Calculated properties

Compound  Symmetry  Method  Result
AgBSe2  P-1  rVV10  compression modulus 19 GPa
CGe8Sn  Cm  mBEEF  DOS within ~0.4 eV of EF 0.075 states/eV per atom